F4Ir (No. 43), (010) slab, 14.3 Å slab
functional: DFT-r2SCAN
VBM depth below vacuum: 7.45 eV

AgPbI3 (Cmc21), sheet, 2 layers
functional: HSE06+D3(BJ)
VBM depth below vacuum: 6.76 eV

Pb3SeSn2Te4 (No. 139), (110) slab, 9.5 Å slab
functional: DFT-HSE06
VBM depth below vacuum: 4.47 eV

hexagonal BiK3 (No. 194), (0001) slab, 16.3 Å slab
functional: DFT-PBEsol
VBM depth below vacuum: 2.42 eV